Computed values

According to r2SCAN+SOC, trigonal MgYRh₂Sn₂ (space group P3̄m1, #164) has a volume of 20.1 Å³ per atom. At the DFT-PBEsol level, cubic NiRhTe (space group F4̄3m, #216) shows a density of 9.263 g/cm³, a mean distance to the nearest neighbour of 2.563 Å, a lattice constant a of 5.919 Å and a mean distance from the Ni site to its 4 nearest neighbours of 2.563 Å.